According to DFT (r2SCAN), SnAgY (space group F-43m, #216) has a D(E) averaged from about 0.2 eV below to about 0.2 eV above EF of 0.108 states/eV per atom.